Simulation summary

compound	method	C-N distance in the transition state (breaking bond) [Å]	magnitude of the transition state's imaginary frequency (rigid slab) [cm-1]	net Bader charge on the adsorbate in the transition state [e]	zero-point correction to the forward barrier [eV]
CH3N(CH3)CHCH2* → N(CH3)2* + CH2CH* on the Ni/Si-terminated NiSi(010) surface (b < a < c)	rev-vdW-DF2	2.29	246	-1.57	-0.17